Relaxed structures from a DFT study of an O vacancy near the interface of amorphous La2O3 on amorphous SiO2

They can include metastable forms and reference structures, such as a clean host or a free molecule. Learned potentials proposed many of the starting structures, and made any amorphous part.

A reaction's end (H2La36O124Si35), relaxed in HSE06:
197
Lattice="11 0 0 0 11 0 0 0 26.0342" pbc="T T T"
Si 1.345 3.901 0.065
La 4.922 10.453 0.1
O 5.686 8.118 0.251
O 1.026 8.211 0.322
La 1.331 0.896 0.477
O 7.416 10.807 0.619
O 9.983 0.402 0.843
La 8.719 3.021 0.787
O 2.707 3.363 0.84
O 0.104 3.258 0.875
La 10.33 6.496 0.894
O 3.035 10.54 1.097
La 2.821 7.008 1.405
O 6.084 3.295 1.556
O 8.806 4.955 2.213
O 9.475 8.212 2.511
La 7.236 8.983 2.515
O 5.393 10.58 2.452
O 0.91 6.17 2.582
La 6.483 5.324 2.809
O 8.595 2.043 2.852
O 4.111 5.679 2.928
O 1.282 0.925 2.958
La 10.061 0.036 3.295
La 2.731 3.808 3.341
La 6.342 1.558 3.408
O 2.888 8.305 3.353
La 3.142 10.609 3.47
O 6.383 7.464 4.04
O 4.058 2.188 4.095
La 9.576 3.858 4.237
La 0.075 7.503 4.224
O 7.948 10.19 4.386
O 6.954 4.074 4.565
O 0.961 3.662 4.849
O 0.324 9.751 4.82
La 3.992 7.086 4.95
O 10.103 1.61 5.06
O 3.547 4.852 5.602
O 9.921 5.771 5.638
O 6.376 1.444 5.71
La 1.242 1.519 5.739
O 1.749 7.292 6.018
O 2.961 10.731 5.982
La 7.358 8.482 6.104
La 5.334 3.445 6.189
La 8.459 0.921 6.497
La 1.401 5.092 6.756
O 5.206 8.134 6.842
La 1.295 9.393 6.984
O 8.689 3.017 7.618
O 7.302 10.251 7.629
O 1.413 2.729 7.716
La 4.82 10.487 7.69
O 10.512 10.907 7.696
La 8.737 5.524 7.779
O 8.695 7.811 7.878
O 6.235 4.87 8.079
O 4.98 1.964 8.266
O 10.862 5.192 8.595
O 2.81 9.722 8.604
O 2.875 5.384 8.796
La 4.803 6.753 9.045
La 10.519 2.82 9.238
La 9.249 9.692 9.188
La 3.126 2.918 9.324
La 6.972 2.869 9.287
O 5.187 9.075 9.807
O 8.852 1.312 10.054
O 8.53 4.436 10.171
La 1.144 6.086 10.403
O 0.047 8.475 10.489
O 1.151 3.693 10.704
O 2.575 1.176 10.799
La 2.867 9.764 10.823
O 6.098 6.492 11.13
O 3.19 7.188 11.108
O 4.134 3.687 11.493
O 8.471 9.785 11.479
O 6.469 2.253 11.592
La 6.351 8.785 11.702
La 7.96 5.273 12.139
La 8.523 1.089 12.23
Si 5.301 3.001 12.416
O 4.751 10.365 12.434
La 1.98 2.562 12.5
O 10.743 6.251 12.61
La 10.31 8.707 12.656
O 10.944 1.501 12.848
La 4.248 5.994 12.765
O 1.6 9.709 12.951
O 5.918 4.271 13.202
O 4.44 1.887 13.311
O 8.816 3.354 13.273
O 1.966 4.979 13.27
O 8.22 7.525 13.365
Si 4.471 0.275 13.739
Si 0.606 5.635 13.835
O 5.719 7.569 13.882
O 9.713 10.649 14.056
Si 10.74 0.84 14.325
Si 2.312 10.286 14.274
Si 7.161 7.681 14.59
O 5.821 0.176 14.693
Si 9.474 3.506 14.724
O 10.699 4.59 14.702
O 1.012 6.903 14.848
O 1.208 0.362 14.94
O 10.093 2.074 15.225
O 2.615 8.982 15.242
O 7.335 9.123 15.342
O 3.545 6.394 15.416
O 8.287 4.042 15.729
O 7.481 6.556 15.725
Si 2.284 7.463 15.675
O 3.416 1.612 15.909
Si 6.623 10.452 15.899
H 2.521 1.343 16.141
O 5.648 4.803 16.24
Si 7.267 5.114 16.397
O 7.729 0.454 16.557
Si 4.251 5.504 16.63
H 3.862 1.797 16.738
O 5.534 10.081 17.032
O 3.117 4.439 17.09
O 2.109 7.493 17.289
O 1.012 2.871 17.74
O 4.495 6.557 17.837
Si 8.278 1.131 17.918
O 9.889 1.337 18
O 7.616 5.132 17.993
O 7.564 2.558 18.197
Si 2.386 3.567 18.232
Si 3.296 7.503 18.404
O 3.452 2.408 18.63
Si 5.196 9.852 18.581
Si 10.754 2.513 18.712
O 3.862 8.969 18.691
O 9.774 3.793 18.889
Si 8.154 3.902 18.897
O 7.895 0.232 19.182
O 4.877 0.28 19.283
O 6.46 9.106 19.299
O 1.922 4.452 19.507
Si 3.804 1.35 19.811
O 2.747 6.9 19.768
Si 7.641 9.929 20.054
O 0.327 2.1 20.175
O 2.465 0.583 20.273
O 9.07 9.201 20.285
O 7.662 4.019 20.43
Si 2.495 5.53 20.563
O 4.428 2.231 21.012
Si 1.12 1.011 21.082
O 3.885 4.888 21.076
O 0.335 8.175 21.224
O 0.118 10.765 21.187
Si 10.293 9.398 21.351
O 6.991 10.383 21.455
O 1.516 5.931 21.792
Si 4.415 3.598 21.874
Si 7.471 3.816 22.015
O 2.884 8.105 22.203
Si 1.366 7.492 22.27
O 5.895 3.912 22.385
O 1.638 1.594 22.501
O 7.987 2.356 22.524
O 8.189 4.995 22.829
O 9.603 9.431 22.795
O 4.803 9.698 22.935
Si 6.349 10.147 22.886
O 3.493 3.387 23.185
Si 3.904 8.424 23.397
O 6.363 0.551 23.692
O 7.193 9.037 23.695
Si 2.459 2.231 23.759
O 4.908 7.236 23.801
O 0.881 7.808 23.769
Si 7.547 1.665 23.935
Si 8.768 8.718 23.948
O 9.012 7.144 24.005
Si 8.317 5.697 24.281
O 8.794 0.875 24.619
O 1.358 3.012 24.671
O 3.376 1.377 24.771
O 3.093 8.795 24.763
O 0.964 10.378 24.77
Si 1.39 8.877 24.948
O 6.985 2.74 24.96
O 6.867 6 24.97
O 9.2 4.936 25.345
Si 5.517 6.857 25.282
O 9.17 9.314 25.389
La 4.851 3.51 25.741
O 1.345 5.474 25.944
Si 8.841 10.832 25.914
O 4.54 5.791 25.989

A reaction's end (H2La36O124Si35), relaxed in HSE06:
197
Lattice="11 0 0 0 11 0 0 0 26.0342" pbc="T T T"
O 4.562 5.753 -0.002
Si 1.363 3.888 0.071
La 4.905 10.42 0.122
O 5.691 8.084 0.292
O 0.957 8.177 0.37
La 1.339 0.881 0.486
O 7.414 10.806 0.615
O 9.973 0.428 0.834
La 8.72 3.002 0.788
O 0.108 3.276 0.88
O 2.717 3.342 0.853
La 10.331 6.425 0.916
O 3.018 10.49 1.115
La 2.819 6.996 1.397
O 6.11 3.276 1.541
O 8.803 4.933 2.215
O 9.478 8.176 2.533
La 7.258 8.978 2.516
O 5.382 10.567 2.465
O 0.933 6.101 2.596
La 6.471 5.326 2.779
O 1.294 0.934 2.939
O 8.588 2.033 2.855
O 4.106 5.684 2.932
La 10.071 0.048 3.288
La 2.691 3.818 3.345
La 6.335 1.559 3.386
O 2.83 8.284 3.362
La 3.11 10.586 3.489
O 6.382 7.482 4.04
O 4.097 2.262 4.118
La 0.13 7.505 4.203
La 9.557 3.859 4.273
O 7.964 10.19 4.402
O 6.942 4.095 4.536
O 0.387 9.777 4.792
O 0.965 3.632 4.899
La 4.016 7.106 4.942
O 10.097 1.6 5.034
O 3.552 4.896 5.595
O 9.988 5.789 5.618
O 6.403 1.481 5.694
La 1.208 1.49 5.813
O 1.799 7.293 6.029
O 3.002 10.7 5.979
La 5.3 3.451 6.129
La 7.363 8.525 6.102
La 8.452 0.965 6.476
La 1.455 5.09 6.763
O 5.209 8.162 6.897
La 1.328 9.383 6.946
O 8.778 3.137 7.463
O 10.655 0.107 7.613
O 7.336 10.268 7.642
O 1.494 2.753 7.742
La 8.836 5.62 7.745
O 8.905 7.93 7.753
La 4.809 10.482 7.785
O 6.285 4.973 8.023
O 4.991 2.013 8.265
O 10.944 5.242 8.602
O 2.728 9.85 8.633
O 2.918 5.324 8.869
La 4.807 6.738 9.042
La 10.539 2.832 9.142
La 7.014 2.992 9.128
La 9.372 9.799 9.089
La 3.147 2.865 9.403
O 8.843 1.31 9.852
O 5.081 9.139 9.856
O 8.632 4.508 10.056
La 1.188 5.936 10.483
O 0.287 8.689 10.55
O 1.128 3.57 10.735
La 2.539 9.67 10.817
O 2.679 1.115 10.952
O 6.1 6.535 11.059
O 3.109 7.237 11.129
O 8.588 9.657 11.265
O 6.604 2.862 11.451
O 4.07 3.864 11.55
La 6.432 8.848 11.599
La 7.943 5.263 12.041
La 8.469 1.178 12.076
O 6.386 0.162 12.332
Si 5.362 3.315 12.368
La 2.039 2.486 12.615
O 10.667 6.265 12.646
La 10.221 8.744 12.641
La 4.182 6.156 12.816
O 1.451 9.774 13.135
O 0.079 1.466 13.188
O 4.736 2.049 13.243
O 8.805 3.348 13.217
O 1.91 5.016 13.241
H 4.265 10.483 13.23
O 5.878 4.547 13.267
O 8.137 7.557 13.348
Si 5.298 0.523 13.437
O 5.631 7.804 13.802
Si 0.537 5.608 13.851
O 9.301 10.774 13.858
Si 10.397 0.771 14.482
Si 7.065 7.772 14.552
Si 1.756 10.232 14.628
O 2.8 0.526 14.702
Si 9.377 3.502 14.705
O 10.681 4.495 14.689
O 5.992 0.485 14.899
O 0.927 6.825 14.935
O 9.776 2.045 15.334
O 7.297 9.184 15.333
O 2.414 8.955 15.409
O 0.432 10.839 15.367
O 3.494 6.422 15.462
H 2.956 0.853 15.592
O 8.199 4.165 15.626
O 7.279 6.64 15.706
Si 2.173 7.404 15.779
Si 6.675 10.507 15.984
O 5.585 4.779 16.239
Si 7.183 5.176 16.361
Si 4.187 5.459 16.636
O 7.818 0.302 16.809
O 3.058 4.348 16.986
O 5.452 10.129 16.977
O 2.044 7.379 17.395
O 0.971 2.869 17.771
O 7.598 5.163 17.947
O 4.424 6.436 17.902
Si 8.289 1.136 18.098
O 9.896 1.319 18.183
O 7.581 2.589 18.183
Si 2.369 3.542 18.209
Si 3.278 7.449 18.458
Si 5.18 9.852 18.529
O 3.417 2.375 18.595
O 3.885 8.913 18.645
Si 10.748 2.55 18.795
O 9.766 3.839 18.906
Si 8.144 3.95 18.873
O 6.519 9.161 19.157
O 4.833 0.242 19.286
O 7.847 0.382 19.446
O 1.962 4.502 19.453
Si 3.767 1.333 19.784
O 2.776 6.935 19.873
Si 7.607 9.937 20.08
O 2.425 0.577 20.265
O 0.353 2.191 20.263
O 9.054 9.229 20.276
O 7.644 4.065 20.407
Si 2.478 5.53 20.589
O 4.395 2.218 20.984
Si 1.108 1.024 21.11
O 3.839 4.865 21.135
O 0.069 10.805 21.2
O 0.324 8.211 21.253
Si 10.264 9.423 21.36
O 6.841 10.153 21.472
O 1.465 5.929 21.796
Si 4.406 3.561 21.877
Si 7.469 3.824 21.991
Si 1.331 7.487 22.299
O 2.857 8.09 22.28
O 5.893 3.884 22.359
O 1.662 1.543 22.538
O 8.008 2.369 22.498
O 8.168 5.007 22.82
O 9.541 9.437 22.791
Si 6.299 10.102 22.953
O 4.748 9.693 23.131
O 3.529 3.325 23.215
Si 3.866 8.373 23.49
O 6.371 0.565 23.633
Si 2.479 2.187 23.788
O 4.901 7.195 23.842
O 0.825 7.781 23.799
O 7.168 9.041 23.8
Si 7.556 1.667 23.903
O 8.995 7.142 24.015
Si 8.753 8.717 23.975
Si 8.318 5.686 24.281
O 8.79 0.865 24.6
O 1.378 2.985 24.686
O 3.383 1.334 24.814
O 0.972 10.339 24.796
O 6.994 2.735 24.936
O 3.045 8.672 24.865
O 6.878 5.975 24.999
Si 1.342 8.826 24.996
O 9.213 4.912 25.325
Si 5.528 6.825 25.319
O 9.194 9.319 25.401
La 4.864 3.48 25.738
O 1.376 5.461 25.936
Si 8.838 10.837 25.906
